Formula  System  Method  Remark  Result
Si(100)-(2×1), with one NH2 and one H on each dimer, and every NH2 on the same side of the row  band of the symmetric N-H stretch of NH2 bonded to Hf and Si (one mode per cell) at the reacting site after the step N-H* + HfCl4 → N-HfCl3* + HCl, 1.2 nm² cell  DFT-PBEsol  not checked against measurements; the product may have lower forms  infrared intensity (per cell, field normal to the surface) 5.0 km/mol
H-transfer step from adsorbed CH3CNHC to the Rh(111) surface, CH3CNHC* → CH3CNC* + H*  -  optB88-vdW//rev-vdW-DF2  the same calculation in rev-vdW-DF2 missed its lab check  activation barrier from the adsorbed reactant 1.42 eV
interstitial hydrogen in amorphous indium zinc oxide (In:Zn = 1:1)  realization no. 6 of the 162-atom cell  HISS + transition-state theory with r2SCAN prefactors  a learned potential made the glass; the activation energy is too high, to judge by measurements; the highest saddle's energy is only estimated  activation energy of the defect's diffusivity (charge +1, 100 to 400 °C) 1.14 eV; log10 of the diffusivity's Arrhenius prefactor in cm²/s (charge +1, 100 to 400 °C) -1.5
gas-phase ligand exchange Ir(acac)(CO)2 + Zn(C2H5)2 → Ir(C2H5)(CO)2 + Zn(C2H5)(acac)  acac: acetylacetonate  r2SCAN-D4//ωB97X-D3(BJ)  not checked against measurements; DFT didn't confirm the whole path; the saddle lies below the separated products; part of the path wasn't followed, so the barrier may be higher  transition-state enthalpy at 298 K (relative to the separated reactants, singlet path) 12.7 kJ/mol